{"formula": "Cu Σ5(310) grain boundary with C at interstitial site 1", "xc": "LDA (VASP, on a learned potential's structure)", "segregation energy per point defect [eV]": -0.8, "grain boundary energy [J m⁻²]": 0.406}
{"formula": "a Σ11(113) grain boundary in Co with N in hole 1, in a 2-fold cell", "xc": "r2SCAN", "segregation energy per point defect [eV]": -0.659, "grain boundary energy [J m⁻²]": 0.0401, "excess volume per unit area [Å]": 0.222, "RA [fΩ m²]": 0.6669}
{"formula": "Σ19(116) Mo grain boundary with C at interstitial site 3, S at the loose substitutional site and O at the tight substitutional site", "xc": "r2SCAN", "segregation energy per point defect [eV]": -1.55, "grain boundary energy [J m⁻²]": -0.293, "excess volume per unit area [Å]": 1.23, "RA [fΩ m²]": 1.298}
{"formula": "Ru (21-30) GB (form 2) + tight-site vacancy", "xc": "PET-MAD (a learned potential)", "segregation energy per point defect [eV]": -0.117, "grain boundary energy [J m⁻²]": 2.73, "excess volume per unit area [Å]": 0.520}
{"formula": "Σ9(221) boundary in copper with oxygen atoms in interstices 1 and 2 and a third replacing the host atom at the tightly packed site", "xc": "PET-MAD (a learned potential)", "segregation energy per point defect [eV]": -0.761, "grain boundary energy [J m⁻²]": -1.03, "excess volume per unit area [Å]": 1.62}
{"formula": "a Σ5(310) grain boundary in Mo with O in hole 1", "xc": "LDA (VASP, on a learned potential's structure)", "segregation energy per point defect [eV]": -1.77, "grain boundary energy [J m⁻²]": -0.0888}
{"formula": "a Σ13(510) grain boundary in Mo, second form, with its roomy atom taken out and its tight atom taken out", "xc": "PET-MAD (a learned potential)", "segregation energy per point defect [eV]": -2.62, "grain boundary energy [J m⁻²]": 2.05, "excess volume per unit area [Å]": 0.231}
{"formula": "a Σ17(410) grain boundary in Cu with S for its tight atom", "xc": "PET-MAD (a learned potential, grain ang: 16, relaxed ang: 12)", "segregation energy per point defect [eV]": -0.751, "grain boundary energy [J m⁻²]": 0.504, "excess volume per unit area [Å]": 0.755}
{"formula": "(10-15) grain boundary in ruthenium with sulfur replacing the host atom at the more open site", "xc": "r2SCAN", "segregation energy per point defect [eV]": -1.32, "grain boundary energy [J m⁻²]": 1.25, "excess volume per unit area [Å]": 0.691, "RA [fΩ m²]": 0.7374}
{"formula": "second configuration of the Cu Σ5(100) twist GB with one compressed-site vacancy per 2× supercell", "xc": "PET-MAD (a learned potential)", "segregation energy per point defect [eV]": -0.211, "grain boundary energy [J m⁻²]": 1.29, "excess volume per unit area [Å]": 0.510}
{"formula": "(10-12) boundary between ruthenium grains with O inserted in cavity 1 and C in cavity 3", "xc": "PET-MAD (a learned potential)", "segregation energy per point defect [eV]": -0.8, "grain boundary energy [J m⁻²]": -0.753, "excess volume per unit area [Å]": 0.926}
{"formula": "a Σ3(112) grain boundary in Mo with S in hole 3", "xc": "PET-MAD (a learned potential)", "segregation energy per point defect [eV]": -1.21, "grain boundary energy [J m⁻²]": -1.00, "excess volume per unit area [Å]": 1.05}
{"formula": "Σ19(116) grain boundary in Cu with C in hole 1 and S in hole 2 and C for its roomy atom and S for its tight atom", "xc": "r2SCAN", "segregation energy per point defect [eV]": -0.867, "grain boundary energy [J m⁻²]": -0.606, "excess volume per unit area [Å]": 1.56, "RA [fΩ m²]": 0.6778}
{"formula": "Σ9(114) molybdenum grain boundary in a 2-fold cell with carbon in interstices 1 and 3 and the host atom removed from the spacious site", "xc": "r2SCAN", "segregation energy per point defect [eV]": -1.31, "grain boundary energy [J m⁻²]": 1.78, "excess volume per unit area [Å]": 0.781, "RA [fΩ m²]": 1.161}
{"formula": "(10-12) grain boundary in Ru with O in hole 2 and S for its tight atom, in a 2-fold cell", "xc": "PET-MAD (a learned potential)", "segregation energy per point defect [eV]": -0.826, "grain boundary energy [J m⁻²]": -0.0316, "excess volume per unit area [Å]": 0.616}
{"formula": "Ru (11-22) GB with C interstitials at sites 2 and 3", "xc": "PET-MAD (a learned potential)", "segregation energy per point defect [eV]": -0.831, "grain boundary energy [J m⁻²]": -0.588, "excess volume per unit area [Å]": 0.380}
{"formula": "Σ7(123) grain boundary of W with one H atom added in cavity no. 1", "xc": "r2SCAN (our DFT code, relaxing)", "segregation energy per point defect [eV]": -0.919, "excess volume per unit area [Å]": 0.338, "RA [fΩ m²]": 1.113}
{"formula": "Σ3(112) grain boundary in Ir with B at interstitial site 1", "xc": "PET-MAD (a learned potential)", "segregation energy per point defect [eV]": -1.30, "grain boundary energy [J m⁻²]": -0.306, "excess volume per unit area [Å]": 0.394}
{"formula": "O-doped Ru (20-21) GB (interstitial site 2)", "xc": "PET-MAD (a learned potential)", "segregation energy per point defect [eV]": -0.965, "excess volume per unit area [Å]": 0.336}
{"formula": "a Σ5(310) grain boundary in Ir with C in hole 1", "xc": "r2SCAN", "segregation energy per point defect [eV]": -1.70, "grain boundary energy [J m⁻²]": 0.523, "excess volume per unit area [Å]": 0.583, "RA [fΩ m²]": 0.7791}
{"formula": "Σ27(115) grain boundary in Rh with C at interstitial site 1", "xc": "PET-MAD (a learned potential)", "segregation energy per point defect [eV]": -0.35, "grain boundary energy [J m⁻²]": 0.96, "excess volume per unit area [Å]": 0.489}
{"formula": "a Σ5(210) grain boundary in Ir with P in hole 1", "xc": "r2SCAN", "segregation energy per point defect [eV]": -2.42, "grain boundary energy [J m⁻²]": -0.721, "excess volume per unit area [Å]": 0.844, "RA [fΩ m²]": 0.6317}
{"formula": "a Σ17(223) grain boundary in Ir with H in hole 2 and C in hole 3 and N for its roomy atom and P for its tight atom", "xc": "r2SCAN (VASP, on a learned potential's structure, coarse mesh)", "segregation energy per point defect [eV]": -1.14, "grain boundary energy [J m⁻²]": -0.968}
{"formula": "Rh Σ5(210) GB with interstitial B (site 1) and substitutional P (large-volume site)", "xc": "PET-MAD (a learned potential)", "segregation energy per point defect [eV]": -1.31, "excess volume per unit area [Å]": 1.41}